Formula & Case & Method & Remark & Segregation energy at the preferred site with respect to the substitutional position in bulk Al (negative = exothermic) [eV] \\
\hline
Ga at the Σ3 (112)[1-10] symmetric tilt grain boundary in fcc Al & one solute atom per 0.78 nm² & RPBE & the same calculation in r2SCAN missed its lab check & -0.13 \\